First-principles data

Q: What does HISS give for a palladium substitutional on zirconium in baddeleyite (zirconia) (overall spin moment 0 μB when the defect charge is -2, 1 μB when it is -3) (remark: such values missed their lab check)?
A: The vertical excitation energy from the defect level to the CBM, initial charge state -3 is 2.86 eV.

Q: What does r2SCAN give for a hydrogen interstitial defect in B1 magnesium oxide (overall spin moment 0 μB when the defect charge is +1, 1 μB when it is 0) (remark: one charge is never the lowest (negative U); such energies were too low in their lab check)?
A: The vertical excitation energy from the defect level to the CBM, initial charge state 0 is 4.70 eV and the vertical luminescence energy for valence-band hole capture, initial defect charge 0 is 0.99 eV.

Task: estimate the DD-r2SCAN result for Os on Ga's site in zinc-blende GaAs (F-43m) (net spin 1 μB at charge 0 and 2 μB at charge -1) (remark: the spin is unsure; such values missed their lab check).
Answer: vertical excitation energy from the defect level to the CBM, initial charge state -1 0.26 eV and vertical luminescence energy for valence-band hole capture, initial defect charge -1 1.08 eV

Q: What does r2SCAN give for a manganese substitutional on indium in bixbyite indium oxide (at the In site with 6 O neighbors (average distance 2.19 Å), spin moment 3 μB in the +1 charge state and 4 μB in the 0 charge state, with the +1 charge state in a metastable structure) (remark: such energies were too low in their lab check)?
A: The vertical excitation energy from the defect level to the CBM, initial charge state 0 is 1.34 eV.

Q: What does HISS give for Se on N's site in wurtzite AlN (P63mc) (net spin 0 μB at charge +1 and 1 μB at charge 0) (remark: such values missed their lab check)?
A: The vertical excitation energy from the defect level to the CBM, initial charge state 0 is 2.33 eV and the vertical luminescence energy for valence-band hole capture, initial defect charge 0 is 4.29 eV.

Task: estimate the r2SCAN result for N on O's site next to a vacancy of Zn in InGaZnO4 (P2/m) (with its cations ordered, on the O site with 2 Ga + 2 Zn neighbours at a mean 1.99 Å, net spin 1 μB at charge +2 and 2 μB at charge +1, in a metastable form at charge +2) (remark: the same atoms are lower as another defect; such energies were too low in their lab check).
Answer: vertical photoionisation energy for hole release from charge state +2 1.77 eV

Task: estimate the HISS result for a complex of a substitutional bismuth atom and a substitutional carbon atom in c-silicon (overall spin moment 0 μB when the defect charge is +1, 1 μB when it is 0) (remark: such values missed their lab check).
Answer: vertical excitation energy from the defect level to the CBM, initial charge state 0 0.92 eV and vertical luminescence energy for valence-band hole capture, initial defect charge 0 0.50 eV

Q: What does HISS give for a silicon substitutional on yttrium in bixbyite yttrium oxide (at the Y site with 6 O neighbors (average distance 2.28 Å), spin moment 1 μB in the +2 charge state and 0 μB in the +1 charge state) (remark: the host also self-traps holes; such values missed their lab check)?
A: The vertical photoionisation energy for hole release from charge state +2 is 2.67 eV.

Q: What does HSE06 give for an iron substitutional on hafnium in HZO (Pc) (N↑ − N↓ equivalent to 4 μB at q = +2 and 5 μB at q = +1, higher-lying local minimum at q = +2) (remark: the same atoms are lower as another defect; may be a broken-symmetry spin state; the spin is unsure; the host also self-traps holes; such energies were too low in their lab check)?
A: The vertical photoionisation energy for hole release from charge state +2 is 1.61 eV.

Q: What does r2SCAN give for a complex of an aluminum substitutional on gallium and a vacancy on the oxygen sublattice in β-gallium oxide (C2/m) (CN(O site) = 3 Ga at 1.91 Å on average, CN(Ga site) = 6 O at 2.00 Å on average, total moment 1 μ_B in the +1 charge state and 0 μ_B in the 0 charge state, using the metastable structure of the 0 charge state) (remark: one charge is never the lowest (negative U); the pair isn't bound at some charges; such energies were too low in their lab check)?
A: The vertical excitation energy from the defect level to the CBM, initial charge state 0 is 2.67 eV.

Q: What does DD-r2SCAN give for interstitial W in monoclinic HfO2 (P21/c) (net spin 0 μB at charge 0 and 1 μB at charge -1) (remark: the spin is unsure; a lower electronic state was found; such values missed their lab check)?
A: The vertical excitation energy from the defect level to the CBM, initial charge state -1 is 2.11 eV.

Q: What does HSE06 give for a complex of a boron substitutional on silicon and a phosphorus substitutional on silicon in α-quartz silica (N↑ − N↓ equivalent to 0 μB at q = 0 and 1 μB at q = -1, higher-lying local minimum at q = 0) (remark: one charge is never the lowest (negative U); such energies were too low in their lab check)?
A: The vertical excitation energy from the defect level to the CBM, initial charge state -1 is 4.01 eV and the vertical luminescence energy for valence-band hole capture, initial defect charge -1 is 3.82 eV.

Task: estimate the r2SCAN result for Ge on Si's site next to P on Si's site in beta-Si3N4 (P63/m) (net spin 1 μB at charge 0 and 0 μB at charge -1, in a metastable form at charge -1) (remark: one charge is never the lowest (negative U); such energies were too low in their lab check).
Answer: vertical excitation energy from the defect level to the CBM, initial charge state -1 2.99 eV, vertical luminescence energy for valence-band hole capture, initial defect charge -1 2.00 eV and vertical photoionisation energy for hole release from charge state 0 4.95 eV

Task: estimate the r2SCAN result for a molybdenum substitutional on titanium in rutile titanium dioxide (P4_2/mnm) (overall spin moment 1 μB when the defect charge is +1, 2 μB when it is 0) (remark: depends on the cell's size; such energies were too low in their lab check).
Answer: vertical excitation energy from the defect level to the CBM, initial charge state 0 0.99 eV

Q: What does HISS give for N on C's site next to O on C's site in 4H-SiC (P63mc) (on the hexagonal site of C and the quasi-cubic site of C, net spin 1 μB at charge 0 and 0 μB at charge -1, in a metastable form at charge -1) (remark: one charge is never the lowest (negative U); such values missed their lab check)?
A: The vertical excitation energy from the defect level to the CBM, initial charge state -1 is 1.16 eV and the vertical luminescence energy for valence-band hole capture, initial defect charge -1 is 2.52 eV.

Task: estimate the r2SCAN result for sulfur on the zinc site in sphalerite (zinc sulfide) (overall spin moment 0 μB when the defect charge is 0, 1 μB when it is -1) (remark: a lower electronic state was found; such energies were too low in their lab check).
Answer: vertical excitation energy from the defect level to the CBM, initial charge state -1 2.03 eV and vertical luminescence energy for valence-band hole capture, initial defect charge -1 0.68 eV